First-principles data

Task: estimate the r2SCAN + T-matrix and Boltzmann transport result for In on Si's site in beta-Si3N4 (P63/m) (charge -3, In relaxed off the site, like an interstitial beside a vacancy, no free-carrier scattering, 1e20 defects/cm³, averaged over directions) (remark: this method missed its lab check on dopants that give free carriers; the defect's scattering is probably a little low; this method makes the pure crystal's conductivity far too high).
Answer: added thermal resistivity at 300 K 12 m K/kW